Q: What does r²SCAN give for AgCuK4Cs6Sb4 (No. 10)?
A: The mixing enthalpy with respect to R-3m Cs3K2AgSb2 and R-3m Cs3K2CuSb2 is 0.891 meV per atom.